{"formula": "adsorbed CH3CCHCCH3 → adsorbed CH3CCHCCH2 + adsorbed H on θ-CuAl2(101) with Al/Cu termination", "xc": "RPBE//rev-vdW-DF2", "remark": "the surface itself rearranges", "activation energy from the adsorbed reactant [eV]": 1.09}
{"formula": "the reaction CH3N(CH3)CH2CH* → CH3N(CH3)CHCH* + H* on Co/Si-terminated CoSi2(110)", "xc": "optB88-vdW//rev-vdW-DF2", "remark": "the same calculation in rev-vdW-DF2 missed its lab check", "activation energy from the adsorbed reactant [eV]": 0.88}
{"formula": "the reaction WCl6* → WCl5* + Cl* on Si-terminated tetragonal WSi2(112) precovered with 18.5 W per nm²", "case": "1.24 nm² cell", "xc": "rev-vdW-DF2", "remark": "this method missed its lab check on clean surfaces' barriers; an adsorbed state may be short-lived; it may split as it lands; the layer is metastable; only an estimate, as no saddle converged", "activation energy from the adsorbed reactant [eV]": 0.03, "E_TS − E(separately adsorbed products) [eV]": 4.83}
{"formula": "SiH2I2* → SiH2I* + I* step on IrSi(011) with Si termination, axes b < a < c, and 8.9 Cl per nm² preadsorbed", "case": "in-plane cell area 1.57 nm²", "xc": "optB88-vdW//rev-vdW-DF2", "remark": "the same calculation in rev-vdW-DF2 missed its lab check on clean surfaces' barriers; it may split as it lands; DFT didn't follow the whole path", "activation energy from the adsorbed reactant [eV]": 0.99}